First-principles data

formula & method & remark & ω$_{max}$(Γ) [1/cm] \\
\hline
full-Heusler Pd$_2$MnSb & DFT-r2SCAN & has imaginary modes; without LO-TO splitting & 159 \\